Task: estimate the DFT (PBEsol) result for CaRhN [P4/mmm].
Answer: density of electronic states g(E) within roughly 0.2 eV on either side of the Fermi level 0.456 states/eV per atom, ⟨vF⟩ 6.357 10⁵ m/s, direction-averaged ωp 5.831 eV, basal-plane Drude plasma energy ħω_p 2.781 eV, c-axis unscreened plasma energy 9.303 eV and direction-averaged ρλ 10.29 10⁻¹⁶ Ω m²